CH3 on the bare (101) surface of anatase TiO2 (coverage 0.86 per nm², intact) was studied in RPBE-D3//r2SCAN+rVV10 (remark: not checked against measurements; a self-trapped state could be lower; the gap nearly closes, so it's sensitive to the cell and method), where its adsorption energy E_ads (negative = exothermic) equals -1.33 eV.

TiF4/NH-terminated TiN(111), NH filling the next N layer (coverage 1.08 per nm², intact) was studied in rev-vdW-DF2 (remark: not checked against measurements; an idealized termination), where its adsorption energy E_ads (negative = exothermic) equals -0.49 eV.

Within RPBE//rev-vdW-DF2, C2H4 adsorbed on Ni-terminated δ-Ni2Si(100) (axes b < a < c) (remark: the same calculation in rev-vdW-DF2 missed its lab check) is found to have an E_ads (negative if bound) of -0.79 eV and a ΔE_form (ref. CH4(g) and H2(g)) of 1.64 eV.

Hf(NMe2)4 adsorbed on hydroxylated wurtzite ZnO(10-10), with 3.0 terminal OH, 3.0 bridging OH and 3.0 H2O per nm² (coverage 0.75 per nm², intact) was studied in r2SCAN+rVV10 (remark: not checked against measurements; at best metastable, as a reacted form is lower in r2SCAN+rVV10), where its adsorption energy E_ads (negative = exothermic) equals -1.64 eV.

Within rev-vdW-DF2, AsH3 adsorbed on W(110), with half a layer of O in threefold hollows (2×1) (coverage 0.88 per nm², intact) (remark: not checked against measurements; at best metastable, as a reacted form is lower in r2SCAN+rVV10) is found to have an adsorption energy E_ads (negative = exothermic) of -0.79 eV.

Within rev-vdW-DF2, NO adsorbed on the Al/Ni-terminated NiAl(110) surface (remark: this method missed its lab check) is found to have an E_ads (negative if bound) of -2.03 eV and a formation energy referenced to gas-phase NH3, H2O and H2 of 2.18 eV.

Within RPBE-D3//r2SCAN+rVV10, CoCp2 adsorbed on Ge(100)-(2×1), with one H on each dimer atom (coverage 0.78 per nm², intact) (remark: not checked against measurements; the gap nearly closes, so it's sensitive to the cell and method) is found to have an adsorption energy E_ads (negative = exothermic) of -0.53 eV.

AlCl3 bound to hydroxylated monoclinic HfO2(-111), areal OH densities: terminal 2.3/nm², bridging 2.3/nm² (coverage 0.76 per nm², intact) was studied in HSE06-D3//r2SCAN+rVV10 (remark: not checked against measurements; counts from the monomer, though the vapour can be largely dimers), where its adsorption energy E_ads (negative = exothermic) equals -3.66 eV.

Within rev-vdW-DF2//r2SCAN+rVV10, InMe3 adsorbed on hydroxylated bixbyite Y2O3(111), with 3.1 bridging OH per nm² (coverage 0.52 per nm², intact) (remark: not checked against measurements) is found to have an adsorption energy E_ads (negative = exothermic) of -1.57 eV.

Within r2SCAN+rVV10, HfCp(NMe2)3 adsorbed on bare rutile SnO2(110) (coverage 0.78 per nm², intact) (remark: not checked against measurements; partly dissociated, with a bond stretched by over 18%; electrons probably enter the slab's conduction band, so it's sensitive to the cell and method; a lower structure may have been missed; depends on the slab's thickness; at best metastable, as a reacted form is lower in r2SCAN+rVV10) is found to have an adsorption energy E_ads (negative = exothermic) of -2.72 eV.

Within vdW-DF2, AlMe2Cl adsorbed on Ru(0001), with a quarter layer of O in hcp hollows (2×2) (coverage 0.99 per nm², intact) (remark: not checked against measurements; counts from the monomer, though the vapour can be largely dimers) is found to have an adsorption energy E_ads (negative = exothermic) of -1.75 eV.

adsorbed AlF(N(CH3)2)2 on the aluminum-terminated (110) surface of Al3Ti was studied in r2SCAN+rVV10//rev-vdW-DF2 (remark: the same calculation in rev-vdW-DF2 missed its lab check), where its E_ads (negative if bound) equals -3.08 eV and its formation energy referenced to solid Al and gas-phase CH4, NH3, HF and H2 equals -0.64 eV.

Within RPBE//rev-vdW-DF2, C2H2 on CH-precovered Ir(111) (7.8 CH/nm²) (1.03 nm² cell) (remark: the same calculation in rev-vdW-DF2 missed its lab check on clean surfaces) is found to have an E_ads (negative if bound) of -1.41 eV and an E_ads − E_ads(clean surface), positive if weaker of 0.90 eV.

Within r2SCAN+rVV10, TiCl4 adsorbed on AlN(10-10), with one NH2 on each top Al and one H on each top N (coverage 1.08 per nm², intact) (remark: not checked against measurements) is found to have an adsorption energy E_ads (negative = exothermic) of -1.71 eV.

Within rev-vdW-DF2, atomic F adsorbed on θ-TaN(0001), with a full layer of NH in the places of the next N (coverage 1.12 per nm²) (remark: not checked against measurements; an idealized termination; at best metastable, as a reacted form is lower in r2SCAN+rVV10; a bond of the surface opens) is found to have an adsorption energy E_ads (negative = exothermic) of -3.62 eV and a binding energy relative to ½ F2 (negative = more stable than ½ F2) of -2.44 eV.

Within HSE06-D3//r2SCAN+rVV10, HfCl4-adsorbed fluorinated α-Al2O3(0001) slab with 5.1 terminal and 5.1 bridging F per nm² (coverage 0.73 per nm², intact) (remark: not checked against measurements) is found to have an adsorption energy E_ads (negative = exothermic) of -1.17 eV.

Within rev-vdW-DF2, SiBr2 adsorbed on Si-terminated hexagonal MoSi2(10-11) (remark: this method missed its lab check; some starts fell apart, so it may be short-lived) is found to have an E_ads (negative if bound) of -2.45 eV and a formation energy referenced to gas-phase HBr, SiH4 and H2 of -2.67 eV.

Within r2SCAN+rVV10, SiH4 on a-Si3N4 with 4.3 NH2 and 4.3 NH per nm² (coverage 0.86 per nm², intact) (remark: not checked against measurements; one small patch, and a learned potential made the glass; the surface is metastable, as it has a lower form) is found to have an adsorption energy E_ads (negative = exothermic) of -0.37 eV.

SiO surface species on a NiSi2(111) slab with silicon termination was studied in RPBE//rev-vdW-DF2 (remark: the same calculation in rev-vdW-DF2 missed its lab check), where its E_ads (negative if bound) equals -2.12 eV and its formation energy referenced to gas-phase H2O, SiH4 and H2 equals -0.76 eV.

Within HSE06-D3//r2SCAN+rVV10, XeF2 on Si(110) terminated by one H atom per surface Si atom (coverage 0.80 per nm², intact) (remark: not checked against measurements; at best metastable, as a reacted form is lower in r2SCAN+rVV10) is found to have an adsorption energy E_ads (negative = exothermic) of -0.25 eV.

CH3 on the hydroxylated (-111) facet of monoclinic-phase ZrO2 bearing 4.5 bridging OH nm⁻² (coverage 0.75 per nm², intact) was studied in RPBE-D3//r2SCAN+rVV10 (remark: not checked against measurements), where its adsorption energy E_ads (negative = exothermic) equals -0.38 eV.

AlH2(CH3) adsorbed on the Al/Co-terminated CoAl(110) surface was studied in RPBE//rev-vdW-DF2 (remark: the same calculation in rev-vdW-DF2 missed its lab check), where its E_ads (negative if bound) equals -3.11 eV and its E_form (ref. Al(s), CH4(g), H2(g)) equals -1.56 eV.

AlEt3 adsorbed on bare Si0.5Ge0.5(100), with buckled dimers (p(2×2)) (coverage 0.82 per nm², intact) was studied in r2SCAN+rVV10 in VASP (remark: this method missed its lab check; one random arrangement of the alloy; counts from the monomer, though the vapour can be largely dimers; at best metastable, as a reacted form is lower in r2SCAN+rVV10), where its adsorption energy E_ads (negative = exothermic) equals -1.41 eV.

Within rev-vdW-DF2, CH3CH(CH3)NCHCHNC(CH2)CH3 adsorbed on the Ni/Si-terminated NiSi(111) surface (remark: this method missed its lab check) is found to have an E_ads (negative if bound) of -4.24 eV and a formation energy referenced to gas-phase CH4, NH3 and H2 of 5.38 eV.

Within HSE06-D3//r2SCAN+rVV10, GaCl3 on partially silylated alpha-cristobalite SiO2(101) with 2.4 OSiMe3 and 2.4 OH per nm² (coverage 0.61 per nm², intact) (remark: not checked against measurements; distant slab atoms move, so it may depend on the cell's size; one of several forms of this termination; counts from the monomer, though the vapour can be largely dimers) is found to have an adsorption energy E_ads (negative = exothermic) of -1.23 eV.

the Si-terminated C49-TiSi2(021) slab (cell edges a < c < b) with adsorbed HN(CH3)2 was studied in r2SCAN+rVV10//rev-vdW-DF2 (remark: the same calculation in rev-vdW-DF2 missed its lab check), where its E_ads (negative if bound) equals -1.24 eV and its formation energy referenced to gas-phase CH4, NH3 and H2 equals 0.87 eV.

Within RPBE-D3//r2SCAN+rVV10, AlCl3 adsorbed on hydroxylated MgO(111), with 13.1 bridging OH per nm² (coverage 1.09 per nm², intact) (remark: not checked against measurements; counts from the monomer, though the vapour can be largely dimers) is found to have an adsorption energy E_ads (negative = exothermic) of -2.80 eV.

Within r2SCAN+rVV10, EtNH2 adsorbed on bare Cu(111) (coverage 1.14 per nm², intact) (remark: this method missed its lab check) is found to have an adsorption energy E_ads (negative = exothermic) of -1.04 eV.

Si3H8 adsorbed on Si-terminated CoSi2(111) precovered with 6.3 CH2CHCH2 per nm² (1.12 nm² cell) was studied in RPBE//rev-vdW-DF2 (remark: the same calculation in rev-vdW-DF2 missed its lab check on clean surfaces; the surface itself rearranges; the search may have missed a lower arrangement of the layer), where its E_ads (negative if bound) equals 0.23 eV and its E_ads − E_ads(clean surface), positive if weaker equals -0.05 eV.

Within rev-vdW-DF2, SiF2I2 adsorbed on Si-terminated NbSi2(10-12) (remark: this method missed its lab check) is found to have an E_ads (negative if bound) of -0.55 eV and a ΔE_form (ref. HF(g), SiH4(g), HI(g), H2(g)) of -4.31 eV.

Within r2SCAN+rVV10//rev-vdW-DF2, Mo(PhEt)2 adsorbed on Mo(110) precovered with 4.6 O per nm² (1.75 nm² cell, PhEt: ethylbenzene) (remark: the same calculation in rev-vdW-DF2 missed its lab check on clean surfaces) is found to have an E_ads (negative if bound) of -2.15 eV and an E_ads − E_ads(clean surface), positive if weaker of 0.36 eV.

Within RPA+rSE@PBEsol//r2SCAN+rVV10, HF on hydroxylated β-Ga2O3(010) carrying 5.8 on-top and 5.8 bridging OH groups per square nanometre (coverage 0.73 per nm², intact) (remark: not checked against measurements; at best metastable, as a reacted form is lower in r2SCAN+rVV10) is found to have an adsorption energy E_ads (negative = exothermic) of -0.73 eV.